Calculated properties

Calculations on the band of the N-H stretch of weakly hydrogen-bonded NH bonded to two Si (mixed with the antisymmetric N-H stretch of weakly hydrogen-bonded NH2 bonded to Hf and Si; one mode per cell) at the reacting site after the step N-H* + Hf(NMe2)4 → N-Hf(NMe2)3* + HNMe2 on β-phase Si3N4 (0001) surface with areal densities of 6.0 NH2/nm² and 6.0 NH/nm² (1.5 nm² cell) with DFT (PBEsol) (remark: not checked against measurements; the product may have lower forms; rough, from few k-points) yield a total in-plane IR intensity per cell (both components added) of 120 km/mol. With DFT (PBEsol), we obtain for the band of the symmetric Si-O stretch of O bonded to C and Si (mixed with the skeletal bend at CH bonded to two C; the lower in wavenumber of 2 such; one mode per cell) at the reacting site after the step Si-H* + SiPh(OMe)3 → Si-SiPh(OMe)2* + MeOH on Si(100)-(2×1), with one H on each dimer atom (1.2 nm² cell) (remark: not checked against measurements; the product may have lower forms; rough, from few k-points) a total in-plane IR intensity per cell (both components added) of 43 km/mol. Calculations on the band of the Hf-O stretch of O bonded to C and Hf (mixed with the rock of CH3 bonded to C; skeletal bend at CH bonded to two C and O; 2 modes per cell) at the reacting site after the step O-H* + Hf(OiPr)4 → O-Hf(OiPr)3* + iPrOH on α-cristobalite SiO2(101) with a single-silanol density of 4.9 nm⁻² (1.6 nm² cell) with r²SCAN+rVV10 (remark: not checked against measurements; the product may have lower forms) yield an IIR per cell (E ⊥ surface) of 0.8 km/mol. Calculations on the band of the antisymmetric Mo-F stretch of F bonded to Mo (mixed with the bend of OH bonded to two Al; the higher in wavenumber of 2 such; 2 modes per cell) at the reacting site after the step O-H* + MoF6 → O-MoF5* + HF on surface-hydroxylated α-Al2O3(0001) with bridge-bonded OH at an areal density of 15.3 nm⁻² (1.4 nm² cell) with rev-vdW-DF2 (remark: not checked against measurements; the product may have lower forms; less sure, as it couples to atoms that were held) yield an IIR per cell (E ⊥ surface) of 32 km/mol. With rev-vdW-DF2, we obtain for the band of the C-H stretch of CH2 bonded to C and Ga (the lower in wavenumber of 2 such; one mode per cell) at the reacting site after the step O-H* + GaEt3 → O-GaEt2* + C2H6 on hydroxylated m-HfO2(-111) (2.3 terminal OH and 2.3 μ-OH per nm²) (1.3 nm² cell) (remark: not checked against measurements; the product may have lower forms) an IIR per cell (E ⊥ surface) of 11 km/mol. Calculations on the band of the symmetric C-H stretch of CH3 bonded to N (mixed with the symmetric C-H stretch of CH2 bonded to N and Ru; one mode per cell) at the reacting site after the step NMe2* → MeN=CH2* + H* (earlier: NMe2 is adsorbed alone) on pristine Ru(0001) (1.0 nm² cell) with rev-vdW-DF2 (remark: not checked against measurements; the product may have lower forms) yield an IIR per cell (E ⊥ surface) of 0.7 km/mol. With rev-vdW-DF2, we obtain for the band of the in-plane vibration of H bonded to three Mo (mixed with the up-and-down vibration of H bonded to three Mo; the higher in wavenumber of 2 such; 2 modes per cell) at the reacting site after the step H2 → H* + H* (H2 dissociates at a bond to H) on Mo(110) covered by half a monolayer of O in 3-fold hollow sites with (2×1) periodicity (1.1 nm² cell) (remark: not checked against measurements; the product may have lower forms) an IIR per cell (E ⊥ surface) of 1.6 km/mol. Calculations on the band of the Ge-H stretch of GeH bonded to Ge and two Si (one mode per cell) at the reacting site before the step O-H* + Hf(NMe2)4 → O-Hf(NMe2)3* + HNMe2 on Si0.5Ge0.5(100), with OH on each dimer's Si and H on its Ge, on alternate sides of the row (1.2 nm² cell) with DFT (PBEsol) (remark: not checked against measurements; one random arrangement of the alloy; rough, from few k-points) yield a total in-plane IR intensity per cell (both components added) of 60 km/mol. With DFT (PBEsol), we obtain for the band of the O-H stretch of weakly hydrogen-bonded OH bonded to two Zn (one mode per cell) at the reacting site after the step O-H* + O-MoO2Cl* → (O)2MoO2* + HCl (earlier: MoO2Cl2 binds at O-H and loses Cl as HCl) on a-InGaZnO4 with 6.9 surface OH sites per nm² (1.2 nm² cell) (remark: not checked against measurements; one small patch, and a learned potential made the glass; the product may have lower forms) an IIR per cell (E ⊥ surface) of 15 km/mol. Calculations on the band of the Mo-O stretch of O bonded to Mo (one mode per cell) at the reacting site after the step MoO2Cl* → MoO2* + Cl* (earlier: MoO2Cl2 dissociates at its bond to Cl) on pristine Ir(111) (1.0 nm² cell) with DFT (PBEsol) (remark: not checked against measurements; the product may have lower forms) yield an IIR per cell (E ⊥ surface) of 80 km/mol. With r²SCAN+rVV10, we obtain for the band of the Ge-Cl stretch of Cl bonded to Ge (8 modes per cell) on Ge(100)-(2×1), with one Cl on each dimer atom (1.3 nm² cell) (remark: not checked against measurements) an IIR per cell (E ⊥ surface) of 63 km/mol. With DFT (PBEsol), we obtain for the band of the bend of NH bonded to C and two W (mixed with the bend of CH bonded to two C and W; the lower in wavenumber of 2 such; 2 modes per cell) at the reacting site after the step aniline → NHPh* + H* (aniline dissociates at a bond to H) on pristine W(110) (1.1 nm² cell) (remark: not checked against measurements; the product may have lower forms) an IIR per cell (E ⊥ surface) of 1.7 km/mol.